{"compound": "niobium selenide NbSe2", "system": "2D form", "method": "MS2", "density of states within about 0.2 eV of the Fermi energy [states/eV per atom]": 0.863}
{"compound": "Co2Au3In3", "space_group": "P3m1", "system": "+3% uniaxial strain along [0001], other dimensions held", "method": "rVV10", "density of states within about 0.2 eV of the Fermi energy [states/eV per atom]": 0.679, "spin polarization near the Fermi level [%]": -29.55, "maximum site-projected spin moment [μB]": 1.790, "uniaxial stress (tension positive) [GPa]": 1.940}